crystal & space group & functional & average volume per atom [Å3/atom] \\
\hline
Mo$_2$Ti$_2$Nb$_3$ & R$\bar{3}$m & HSE06 & 16.7 \\